Calculated properties

At the DFT-HSE06 level, the (010) face of Ag2 Ge1 Hg1 Se3 Te1 in #8 (8.4 Å slab) shows a computed band gap of 1.96 eV.

At the DFT-HSE06 level, a slab cut parallel to the (110) plane of N1 O2 Zr5 (approximately 10 Å thick, indexed in the ordered unit cell, with Se on the outermost O sites) shows an E_vac − EF of 3.37 eV.

At the DFT-r2SCAN level, v_Mo^{×} in Mo1 Nb3 in #123 (calculated in a cell of 32 atoms) shows a N(E) within ~0.4 eV of EF of 1.108 states/eV per atom.

At the mBEEF level, MoPt3 in I4/mmm (remark: doubtful: it includes the strain energy of another functional's geometry) shows an E_f of -0.31 eV per atom.

At the DFT-HSE06 level, the (110) face of Hf1 Ir5 Ta4 in #123 (4.1 Å slab) shows a computed band gap of 0.00 eV.

At the SevenNet-l3i5 (machine-learned potential) level, the (110) face of Mo1 Rh4 in #87 (8.5 Å slab) shows a surface energy σ of 1.84 J/m2.

According to PBEsol+U, the (10-10) face of F6 Ni1 Sn2 in #147 (20.3 Å slab) has a maximum atom-resolved spin moment of 1.801 Bohr magnetons.

According to AM05, a two-dimensional (2D) nanosheet of Cl6 Cr1 Ti1 has a magnetization M of 0.50 μB/atom.

According to MACE-MPA-0 (machine-learned potential), La2 Li1 O6 Ta1 in #148 has a wavenumber of the lowest-lying optical phonon at the Brillouin zone centre (negative if imaginary) of -74.41 cm-1.

At the DFT (LDA) level, B2 NiMn shows a magnetization M of 2.14 μB/atom.

According to TM, Ni substituting for Ru in MgSc3Ru2 in P4/mmm (1 in 8) (remark: doubtful: it includes the strain energy of another functional's geometry) has a substitution energy E_sub of 0.20 eV.

According to PBEsol+DMFT, H_i^{×} in Ge1 Ir1 Ni2 in #123 (calculated in a cell of 32 atoms) has a largest persistent d-electron local moment in the paramagnet of 0.145 Bohr magnetons and a maximum instantaneous local moment of a d shell of 1.025 Bohr magnetons.